compound, system, method, remark, "change in transition-state energy from the clean surface, with both energies relative to the gas [eV]"
reaction Ru(Me-amd)2(CO)2* → Ru(CH3NC(CH3)NCH2)(Me-amd)(CO)2* + H* on Ru(0001) precovered with 23.9 B per nm², "1.59 nm² cell, Me-amd: N,N'-dimethylacetamidinate", rev-vdW-DF2, this method missed its lab check on clean surfaces' barriers; the saddle has no imaginary mode on a rigid slab; the surface itself rearranges; the search may have missed a lower arrangement of the layer; the clean surface was searched harder than the layer; it binds differently on the clean surface, 2.20
reaction Ir(C2H4)2(acac)* → Ir(CH3C(O)CC(CH3)O)(C2H4)2* + H* on Ir(111) precovered with 15.5 Zn per nm², "1.61 nm² cell, acac: acetylacetonate", optB88-vdW//rev-vdW-DF2, "the same calculation in rev-vdW-DF2 missed its lab check on clean surfaces' barriers; the barrier may be far too high, as the path may not begin at the reactant's lowest pose; it binds differently on the clean surface", 2.32
reaction Rh(acac)(cod)* → Rh(cod)* + acac* on Rh(211) precovered with 11.2 H per nm², "1.78 nm² cell, acac: acetylacetonate, cod: 1,5-cyclooctadiene", r²SCAN+rVV10//rev-vdW-DF2, "the same calculation in rev-vdW-DF2 missed its lab check on clean surfaces' barriers; the clean surface was searched harder than the layer; only an estimate, as no saddle converged; the slab's lower magnetic state isn't used", 1.40
reaction Ti(N(CH3)2)3(Cp)* → Ti(CH3NCH2)(N(CH3)2)2(Cp)* + H* on Si-terminated C54-TiSi2(111) precovered with 17.6 Ti per nm², lateral cell area: 1.82 nm², r²SCAN+rVV10//rev-vdW-DF2, the same calculation in rev-vdW-DF2 missed its lab check on clean surfaces' barriers; the program warned about an electronic state; it binds differently on the clean surface, -3.08
reaction MoCp2Cl2* → MoCpCl2* + (Cp)* on Mo(110) precovered with 14.3 Al per nm², lateral cell area: 1.75 nm², r²SCAN+rVV10//rev-vdW-DF2, "the same calculation in rev-vdW-DF2 missed its lab check on clean surfaces' barriers; the clean surface's value is doubtful; the clean surface was searched harder than the layer; only an estimate, as no saddle converged; it binds differently on the clean surface", 2.59